Simulation summary

GaN, Mn$_{Ga}$, charge +1, spin 3/2, about Cs symmetry, nucleus: Mn with 4 N at 1.87 to 1.91 Å, part of the defect and with the most spin by DFT-HSE06 (remark: transition-metal guests' couplings missed their lab check; the orbital term is left out, and may be large) -> isotropic ⁵⁵Mn hyperfine coupling a -86.3 MHz, axial ⁵⁵Mn hyperfine coupling b (A∥ = a + 2b) -27.9 MHz